First-principles data

LaBN [Cmcm]
functional: r2SCAN meta-GGA
Bader partial charge averaged over La sites: 1.73 e
Bader partial charge averaged over B sites: 0.33 e
Bader partial charge averaged over N sites: -2.06 e